Calculations on Mg2AlGa3O8 (space group R-3m) with SevenNet-l3i5 (machine-learned potential) yield a bulk elastic modulus of 166 GPa. Calculations on PbGe₃Se₄ (space group Pm) with rVV10 yield a bulk elastic modulus of 29 GPa. With DFT (PBEsol), we obtain for barium nitride hydride (space group P3̄m1) a bulk elastic modulus of 34 GPa. Calculations on Au₃PdCu₂Ca₆ (space group Cmmm) with SevenNet-0 (machine-learned potential) yield a bulk elastic modulus of 47 GPa. Calculations on W₄Nb₅ (space group I4/mmm) with DFT (PBEsol) yield a bulk elastic modulus of 237 GPa. With EAM (force field), we obtain for AgCuPt₁₀ (space group Cm) a bulk elastic modulus of 251 GPa. With rVV10, we obtain for AlGaS₃ (space group Cmc2₁) a bulk elastic modulus of 45 GPa. Calculations on Ag3AuS2 (space group Ibam) with DFT (PBEsol) (remark: doubtful: it relaxed to a cell whose proportions differ from the given one's by over 8%) yield a bulk elastic modulus of 58 GPa. With DFT (r2SCAN), we obtain for In₃YLa₂Se₆ (space group C2/m) a bulk elastic modulus of 38 GPa. With PET-OMat-S (machine-learned potential), we obtain for Mn3B2 (space group P4/mbm) a bulk elastic modulus of 227 GPa. With DFT (PBEsol), we obtain for La2PAs (space group P4/mmm) a bulk elastic modulus of 75 GPa. Calculations on Cd₄SeTe₃ (space group Amm2) with PET-OMAD-S+D3(BJ) (machine-learned potential) yield a bulk elastic modulus of 47 GPa.